Formula; Space group; Case; Functional; Remark; Result
the reaction MoH2Cp2* + H* → MoH2(Cp)* + CpH* on Si-terminated tetragonal MoSi2(112); -; -; harmonic transition-state theory on RPBE//rev-vdW-DF2; "the path may rise further; only an estimate, as no saddle converged; further bonds break past the saddle"; "log10 of the forward rate constant in s⁻¹ (200 °C, per site at unit coverages) -6.3; log10 of the forward rate constant in s⁻¹ (300 °C, per site at unit coverages) -2.8; log10 of the forward rate constant in s⁻¹ (400 °C, per site at unit coverages) -0.3; log10 of the backward rate constant in s⁻¹ (300 °C, per site at unit coverages) -13.0"
thermal ALD of Rh on Rh(111) using (EtCp)Rh(CO)2 followed by NH3; -; doses: 10 Pa for 2 s then 100 Pa for 10 s, with 5 s purges; a mean-field microkinetic model on optB88-vdW//rev-vdW-DF2 (worse than guessing on published processes); "this model missed its lab check; the model has no sink for the precursor's carbon, so any that stays limits growth; self-limited growth, with solid C favoured"; "net Rh growth per cycle (300 °C) 0.58 atoms/nm²; net Rh growth per cycle (400 °C) 14 atoms/nm²"
bond scission of adsorbed BHF that gives BH* and F* on molybdenum (110); -; -; RPBE//rev-vdW-DF2; -; activation barrier from the adsorbed reactant 1.29 eV
gas-phase dissociation HfCl2(OtBu)⁻ → HfCl2⁻ + OtBu; -; -; ωB97M-V//ωB97X-D3(BJ); not checked against measurements; dissociation energy at 0 K 4.93 eV
model 2 of the a-SiO2/a-InGaZnO4 interface with a nearby oxygen vacancy; -; 6.4 Å into the amorphous InGaZnO4 from interface 2, total charge 0, reaction: the O vacancy + H2 → 2 H on its cations; HSE06; "one path at one site in one model; an end point may not be fully relaxed; more than one step, with one saddle converged; not checked against measurements"; energy of the transition state relative to the neutral site alone and H2 in the gas 1.58 eV
orthorhombic Pca2₁ Hf0.5Zr0.5O2; -; clamped to the polar phase's (001) plane at -3% biaxial strain, in its own lowest orientation, one quasi-random Hf16Zr16O64 cell; PBEsol; not checked against measurements; energy relative to the polar Pca21 film -63.0 meV per formula unit
the second transition state in the aqueous cleavage of the Si-H bond of Si(OSiH3)(SiH3)(OH)-H (a cluster model of silicon with oxygen) by HF; -; "3 further explicit waters, etchant at 1 mol/L, associative path; at this point: Si-H breaks and 3 H transfers"; ωB97M-V/SMD//B3LYP-D4; -; "Si-H Wiberg bond order (bond to the leaving group) 0.42; intrinsic atomic orbital charge on the central Si 1.41 e; intrinsic atomic orbital charge on the leaving H -0.29 e"
the reaction CH2NCH2* → CH2NCH* + H* on Si-terminated tetragonal WSi2(112); -; -; harmonic transition-state theory on r2SCAN+rVV10//rev-vdW-DF2; the same calculation in rev-vdW-DF2 missed its lab check on barriers; "log10 of the forward rate constant in s⁻¹ (200 °C) 1.8; log10 of the forward rate constant in s⁻¹ (300 °C) 3.8; log10 of the forward rate constant in s⁻¹ (400 °C) 5.2; log10 of the backward rate constant in s⁻¹ (300 °C, per site at unit coverages) 5.0"
H-capped Si(100)-(2×1) dimer surface, one H per dimer atom, after Br substitution of 1.7 H per square nanometre; -; 1.18 nm² cell; HSE06//r2SCAN+rVV10; r2SCAN+rVV10 missed its lab check on level shifts; "highest occupied level of the slab (relative to vacuum) -5.87 eV; lowest unoccupied level of the slab (relative to vacuum) -4.02 eV"
Zr5GaSn3; P63/mcm; r2SCAN structure; LAK; -; "product ρλ of resistivity and mean free path (constant mean free path, along a) 33.9 ×10⁻¹⁶ Ω m²; product ρλ of resistivity and mean free path (constant mean free path, along c) 12.7 ×10⁻¹⁶ Ω m²; product ρλ of resistivity and mean free path (constant mean free path, from the conductivity's mean over directions) 21.8 ×10⁻¹⁶ Ω m²"
reactant complex of the gas-phase protolysis WH2Cp2 + HCOOH → WH(HCOO)Cp2 + H2; -; singlet; PW6B95-D3(BJ)//ωB97X-D3(BJ); not checked against measurements; enthalpy at 298 K relative to the separated reactants -38.6 kJ/mol
polar orthorhombic (Pca21) HfO2 with La on 6.25% of the cation sites and W on 3.12% of the cation sites; -; stress-free, one quasi-random Hf29La2WO64 cell, uniform polarization reversal with the polar and spacer layers swapping roles; r2SCAN+rVV10; not checked against measurements; "energy of the reversed state relative to the start, with the dopants left in place 2.8 meV per formula unit; spontaneous polarization (half the charge switched along c) 52.2 μC/cm²"